DFT results

Crystal	Symmetry	System	Theory	Remark	Result
HfZrAg	P4/mmm	-	DFT-PBEsol	-	min. optical phonon freq. at Γ (imag. as negative) 65.22 cm^-1
MgY3Pd2CuAl2	Amm2	neutral Cu on the Pd site, 36-atom supercell, elemental reference states	hybrid DFT (HSE06)	doubtful: it includes the strain energy of another functional's geometry	defect formation enthalpy ΔHf 1.61 eV
Ca2InGaN2	P4mm	neutral Ga on the N site (next to 1 Ga), 24-atom supercell, elemental reference states	hybrid DFT (HSE06)	doubtful: it includes the strain energy of another functional's geometry	defect formation enthalpy ΔHf 4.24 eV
V2WSi2	P4/mbm	-	TM	-	DOS near EF (about ±0.2 eV) 0.769 states/eV per atom